We ran rev-vdW-DF2 on the SiOC(CF3)(CHC(CF3)(O)) adsorbate on Ru(0001) and found that its d(O_ads–Ru_surf), shortest is 2.21 Å, its d(C_ads–Ru_surf), shortest is 2.12 Å, its d(Si_ads–Ru_surf), shortest is 2.31 Å, its length of the longest O-C bond within the adsorbed species is 1.43 Å, its r_max(C–C), adsorbate-internal bonds is 1.53 Å and its intra-adsorbate O–Si bond length is 1.68 Å. We ran rev-vdW-DF2 on SiPh(OMe)3 adsorbed on bare RuO2(110) (non-dissociative adsorption, θ = 0.85 nm⁻²) (remark: at best metastable, as a reacted form is lower in r2SCAN+rVV10) and found that its length of the shortest adsorbate-to-surface O-Ru bond is 2.20 Å.